First-principles data

## C26H20N2O4S4 in P-1, triclinic
r²SCAN+rVV10 results
energy of formation: -0.12 eV/atom

## CsTl2SF in P21/m
r²SCAN+rVV10 results
energy of formation: -1.36 eV/atom